First-principles data

* indium gallium oxide (amorphous, 1 In per 2 Ga), Ga atom (bonded to 4 O at 1.77 to 1.89 Å), quenched sample no. 5, free of defects: DFT-r2SCAN (remark: such values missed their lab check; a learned potential made the glass; the sign means little, as η is near 1) quadrupole coupling C_Q of ⁷¹Ga -21.9 MHz, field-gradient asymmetry η 0.91
* amorphous In-Ga-Zn oxide (In:Ga:Zn = 1:4:1), Ga atom (neighbours O at 1.84, 1.85 and 1.86 Å; H at 1.67 Å; nearest metal Zn at 2.94 Å; 1.67 Å from the defect) at an O vacancy holding one H (charge +1; as H on metal; the missing O was bonded to 3 Ga; nearest metals Ga at 1.7 Å, Ga at 1.9 Å, Ga at 2.4 Å, Ga at 3.6 Å and Ga at 3.8 Å): HSE06 on r2SCAN geometries (remark: such values missed their lab check; a learned potential made the glass) quadrupole coupling C_Q of ⁷¹Ga 29.5 MHz, field-gradient asymmetry η 0.35
* indium gallium oxide (amorphous, 1 In per 5 Ga), Ga atom (bonded to 5 O; 2.58 Å from the defect) at interstitial H (charge +1; as a hydroxyl; nearest metals Ga at 2.4 Å, Ga at 2.6 Å, Ga at 2.9 Å, Ga at 2.9 Å and In at 3.1 Å): HSE06 on r2SCAN geometries (remark: such values missed their lab check; a learned potential made the glass; includes a lasting rearrangement of the glass) quadrupole coupling C_Q of ⁷¹Ga 22.5 MHz
* amorphous Ga-Zn oxide (Ga:Zn = 2:1), Ga atom (bonded to 4 O at 1.81 to 1.90 Å) (the higher in coupling of 2 such), defect-free, quenched sample 8: DFT-r2SCAN (remark: such values missed their lab check; a learned potential made the glass) quadrupole coupling C_Q of ⁷¹Ga 13.6 MHz, field-gradient asymmetry η 0.75
* amorphous form of Ga2O3, Ga atom (bonded to 4 O; 3.50 Å from the defect) at interstitial H (charge -1; as H on metal; nearest metals Ga at 1.5 Å, Ga at 2.5 Å, Ga at 2.8 Å, Ga at 3.2 Å and Ga at 3.4 Å): DFT-r2SCAN (remark: such values missed their lab check; a learned potential made the glass; usually not the lowest form at this charge) quadrupole coupling C_Q of ⁷¹Ga 12.6 MHz, field-gradient asymmetry η 0.75
* gallium zinc oxide (amorphous, 5 Ga per 1 Zn), Ga atom (bonded to 4 O at 1.80 to 1.90 Å), quenched sample no. 4, free of defects: DFT-r2SCAN (remark: such values missed their lab check; a learned potential made the glass) quadrupole coupling C_Q of ⁷¹Ga -30.7 MHz, field-gradient asymmetry η 0.86